First-principles data

Within r2SCAN, Rh6B3As (space group P2_1/m) is found to have a mean Bader basin volume (Rh) of 14.7 Å³, a mean Bader basin volume (B) of 6.7 Å³ and a mean Bader basin volume (As) of 14.2 Å³. Y7Te2 (space group Pnma) was studied in r²SCAN+rVV10, where its volume equals 31.0 Å³/atom. Rb3CaCu2F9 (space group P-3m1) was studied in r2SCAN, where its nearest neighbours (Cu–F) equals 2.02 Å, its nearest neighbours (Ca–F) equals 2.22 Å and its nearest neighbours (Rb–F) equals 2.93 Å. HgSnAs2 (space group I-42d) was studied in r²SCAN+rVV10, where its states at the Fermi level per eV per atom of its element (Hg 5d) equals 0.001, its states at the Fermi level per eV per atom of its element (Sn 5s) equals 0.00, its states at the Fermi level per eV per atom of its element (Sn 5p) equals 0.00, its states at the Fermi level per eV per atom of its element (As 4s) equals 0.00 and its states at the Fermi level per eV per atom of its element (As 4p) equals 0.009.